NiTl2Cl5 (I4mm, tetragonal) by MACE-MPA-0 (machine-learned potential) → formation energy per atom -0.88 eV/atom
SnHgSrBa (F-43m, cubic) by BEEF-vdW → polycrystalline shear modulus in the Voigt-Reuss-Hill approximation 19.01 GPa, aggregate Young's modulus Y (VRH) 45.89 GPa, elastic tensor component C11 51.24 GPa, elastic tensor component C12 13.55 GPa, elastic tensor component C44 19.11 GPa
antiperovskite SnSr3O, -3% biaxial strain in the (001) plane, other dimensions held by GGA-PBEsol → ΔE vs. the undeformed cell 19.96 meV per atom, ⟨σ∥⟩ (tension positive) -4.346 GPa
Ba2SrFeS6 (I4/m) by r²SCAN → net magnetization 0.40 μ_B/atom
ZrNbSi2Bi2 (P4mm, tetragonal) by GGA-PBEsol → atomic volume 20.0 Å³ per atom
ZnNiFe2C (P4/mmm, tetragonal), on the lattice of Fe2NiZnN by GGA-PBEsol → elastic tensor component C13 102.4 GPa, elastic tensor component C33 367.4 GPa, elastic tensor component C44 65.37 GPa, largest atomic spin magnetic moment 1.363 μB, νH 0.306, longitudinal wave speed cL in a polycrystal 6.554 km s⁻¹
AgCu2Cl4 (P-42m), at 1 GPa by GFN1-xTB (tight binding) → density of states within about 0.2 eV of the Fermi energy 2.395 states/eV per atom
Al4CuNi4Ir (Cm, monoclinic) by GGA-PBEsol → atomic volume 12.0 Å³ per atom
VBr2Cl (Ama2, orthorhombic), on the lattice of TiBr2Cl by r2SCAN+rVV10 → net magnetization 0.50 μ_B/atom
Na2ThSb2 (P-3m1) by GGA-PBEsol → polycrystalline shear modulus in the Voigt-Reuss-Hill approximation 20.13 GPa, aggregate Young's modulus Y (VRH) 51.13 GPa, elastic tensor component C11 69.72 GPa, elastic tensor component C12 24.19 GPa, elastic tensor component C13 25.08 GPa
C14H18Br2At2N2 (P-1), -0.75% uniaxial strain along [100] by GGA-PBEsol (remark: doubtful: the cell isn't fully relaxed) → conduction-band effective mass 3.54 m₀
SnGe2SeTe2 (I4/mmm, tetragonal) by DFT-LDA (remark: doubtful: the gap is so narrow that the bands may be crossed or inverted) → theoretical band-gap energy 0.11 eV